Simulation summary

Q: What does optB88-vdW//rev-vdW-DF2 give for the reaction Mo(CH3C(CH2)(CH3)N)((CH3)3CN)(N(CH3)2)2* → Mo((CH3)3CN)(N(CH3)2)2* + CH3C(CH2)(CH3)N* on Mo(110) (remark: this method puts whole depositions too far uphill)?
A: The ΔE of reaction with adsorbates at infinite separation is -1.57 eV.

Q: What does optB88-vdW//rev-vdW-DF2 give for the surface reaction Rh(CF3C(O)CC(CF3)O)_ads → Rh_ads + CF3C(O)CC(CF3)O_ads on Rh(111) (remark: this method puts whole depositions too far uphill)?
A: The ΔE of reaction with adsorbates at infinite separation is 0.30 eV.

Q: What does r²SCAN+rVV10//rev-vdW-DF2 give for CNH* dissociation into NH* and C* on the Al-terminated Al3Ta(110) surface (remark: not checked against measurements)?
A: The ΔE of reaction with adsorbates at infinite separation is -0.76 eV.

Task: estimate the r²SCAN+rVV10//rev-vdW-DF2 result for SiCl3CH3* -> SiCl2CH3* + Cl* on δ-Ni2Si(100) with Ni termination, in the b < a < c setting (remark: not checked against measurements).
Answer: ΔE of reaction with adsorbates at infinite separation -1.12 eV